First-principles data

We ran LDA on Zn2ScAl3O8 in Cm, monoclinic (remark: doubtful) and found that its mh* (harmonic average over directions) is 1.527 m_0. When KYHf2O6 in Amm2, orthorhombic is calculated with LAK, the mh* (harmonic average over directions) is 1.614 m_0. We ran LDA+SOC on 2H-tungsten ditelluride in P6_3/mmc, hexagonal (remark: doubtful) and found that its mh* (harmonic average over directions) is 0.394 m_0. We ran r2SCAN on Na2InScF6 in Fm-3m, cubic and found that its mh* (harmonic average over directions) is 1.015 m_0. We ran PBE on CuInPI in I2_12_12_1, orthorhombic (applied [010]–[001] shear of +4.5%) (remark: doubtful: the gap is so narrow that the bands may be inverted) and found that its mh* (harmonic average over directions) is 0.159 m_0. We ran PBE on AgScO2 in P3m1 (remark: doubtful) and found that its mh* (harmonic average over directions) is 2.879 m_0. When GeSi2N4 in Pm, monoclinic (biaxial ε∥ = -1.6%, (100) plane) is calculated with PBE+D3(BJ) (remark: doubtful), the mh* (harmonic average over directions) is 1.191 m_0. We ran PBE on GePS3 in Pc, monoclinic and found that its mh* (harmonic average over directions) is 1.430 m_0. When NaAlTe2 in I4/mcm is calculated with LDA (remark: doubtful), the mh* (harmonic average over directions) is 0.651 m_0. We ran PBEsol on Li2TaNbO6 in R3 (+3.6% uniaxial strain along [0001]) and found that its mh* (harmonic average over directions) is 1.729 m_0, its strain energy is 8.434 meV per atom and its uniaxial tensile stress (negative in compression) is 7.512 GPa. We ran PBEsol on Li4SrSe2I2 in P4/mmm, tetragonal (+2% uniaxial deformation along [110]) and found that its mh* (harmonic average over directions) is 0.666 m_0, its strain energy is 1.384 meV per atom and its uniaxial tensile stress (negative in compression) is 0.813 GPa. We ran r2SCAN on a freestanding sheet of ordered In0.5Ga0.5Se (constrained to the InGaS2 lattice) and found that its mh* (harmonic average over directions) is 0.293 m_0. We ran PBEsol on ordered LiCl0.8Br0.2 in R-3m, rhombohedral and found that its mh* (harmonic average over directions) is 0.819 m_0. When ordered Mg0.25Zn0.75O in R3m, rhombohedral (+2% uniaxial deformation along [1-100]) is calculated with PBEsol, the mh* (harmonic average over directions) is 0.551 m_0, the strain energy is 1.673 meV per atom and the uniaxial tensile stress (negative in compression) is 2.405 GPa. We ran PBE on InAlO3 in R3c, rhombohedral (remark: doubtful) and found that its mh* (harmonic average over directions) is 2.648 m_0. When KLaSn2O6 in Amm2 (-1% biaxial strain in the (010) plane) is calculated with PBE (remark: doubtful), the mh* (harmonic average over directions) is 1.957 m_0. When Y2InAl2N5 in R3m, rhombohedral is calculated with PBEsol, the mh* (harmonic average over directions) is 0.626 m_0. We ran PBEsol on ordered W0.5Mo0.5Te2 in P-3m1, trigonal (biaxial ε∥ = +1.6%, (0001) plane) and found that its mh* (harmonic average over directions) is 1.184 m_0. When RbAgO in I4/mmm (-1.5% biaxial strain in the (100) plane, other dimensions held) is calculated with WC, the mh* (harmonic average over directions) is 3.339 m_0, the strain energy is 2.276 meV per atom and the avg. in-plane stress (+ = tension) is -1.089 GPa. We ran r2SCAN+rVV10 on ordered SnS0.5Se0.5 in Amm2, orthorhombic (constrained to the Pb2SSe lattice) and found that its mh* (harmonic average over directions) is 0.156 m_0. We ran PBE+D3(BJ) on trigonal selenium in P3_121, trigonal (+2% uniaxial deformation along [11-20]) (remark: doubtful: it relaxed to a cell whose proportions differ from the given one's by over 8%) and found that its mh* (harmonic average over directions) is 0.252 m_0, its strain energy is 0.558 meV per atom and its uniaxial tensile stress (negative in compression) is 0.391 GPa. As measured, unstrained Se (trigonal, P3121) has a hole mass of 1.4 m_e (density-of-states). When scandium tantalate (ScTaO4) in P-4m2, tetragonal (under 7.5 GPa pressure) is calculated with PBE, the mh* (harmonic average over directions) is 1.112 m_0. We ran r2SCAN on La4Y2O9 in C2/m (-0.75% biaxial strain in the (001) plane) and found that its mh* (harmonic average over directions) is 1.856 m_0, its strain energy is 1.510 meV per atom and its avg. in-plane stress (+ = tension) is -1.884 GPa. When Ba3SnTi2O9 in P4/mmm, tetragonal is calculated with PBEsol (remark: doubtful), the mh* (harmonic average over directions) is 1.337 m_0.